{"compound": "orthorhombic CsAuZnTe2", "space_group": "Cmme", "method": "hybrid DFT (HSE06)", "transverse speed of sound in a polycrystal [km/s]": 0.927, "elastic Debye temperature [K]": 94.03}
{"compound": "tetragonal Li2TlSbO4", "space_group": "I-42m", "method": "GAM", "mean electron mass [m_e]": 0.95}
{"compound": "monoclinic Ti2BiSbAs2", "space_group": "Cm", "method": "DFT (r2SCAN)", "computed band gap [eV]": 0.00}
{"compound": "monoclinic ZnCrO4", "space_group": "P2/c", "method": "EV93", "mean electron mass [m_e]": 1.10}